Simulation summary

HfPd2Au (1 1 0) surface (No. 123), thickness t = 4.8 Å / r²SCAN+SOC (remark: doubtful) / density of states N(E) averaged over approximately EF ± 0.2 eV: 0.462 states/eV per atom
TiHfCN (1 1 0) surface (No. 123), thickness t = 8.8 Å / optB88-vdW / density of states N(E) averaged over approximately EF ± 0.2 eV: 0.240 states/eV per atom
Rh2AgZn3 (1 0 1) surface (No. 123), thickness t = 11.5 Å / HSE06 / density of states N(E) averaged over approximately EF ± 0.2 eV: 0.264 states/eV per atom
Sc2SbS (11-20) surface (No. 160), thickness t = 3.7 Å / HSE06 / density of states N(E) averaged over approximately EF ± 0.2 eV: 0.424 states/eV per atom
Hf2VSnS8 (No. 10), two-dimensional structure, layer count 1 / rVV10 / density of states N(E) averaged over approximately EF ± 0.2 eV: 0.293 states/eV per atom / spin polarization P close to the Fermi level: 98.18 % / largest on-site spin moment: 1.006 μ_B
Pd3Ag4 (1 0 0) surface (No. 71), thickness t = 5.6 Å / r²SCAN (remark: doubtful) / density of states N(E) averaged over approximately EF ± 0.2 eV: 0.485 states/eV per atom
La2PdIn2 (0 1 0) surface (No. 12), thickness t = 4.0 Å / r²SCAN+SOC / density of states N(E) averaged over approximately EF ± 0.2 eV: 0.977 states/eV per atom
LaIrAuGa2 (1 0 0) surface (No. 129), thickness t = 8.6 Å / HSE06 / density of states N(E) averaged over approximately EF ± 0.2 eV: 0.360 states/eV per atom